Simulation summary

With rev-vdW-DF2, we obtain for Al/Ru-terminated RuAl(110) with adsorbed AlCl a shortest bond from adsorbate Al to surface Ru of 2.45 Å, a shortest bond from adsorbate Al to surface Al of 2.84 Å and a Al-Cl bond length within the adsorbate of 2.11 Å.